First-principles data

With HSE06, we obtain for a F–F defect pair (F_i–F_O) in monoclinic ZrO2 (P2_1/c) (charge -1, spin 1/2, on the O site with 3 Zr at a mean 2.09 Å, about C1 symmetry, nucleus: Zr with 7 O at 2.07 to 2.32 Å, 3.37 Å from the atom with the most spin) (remark: hardly checked against measurements for such a metal; the orbital term is left out, and may be large; the isotropic part lacks core polarization) an axial ⁹¹Zr hyperfine coupling b (A∥ = a + 2b) of 2.24 MHz.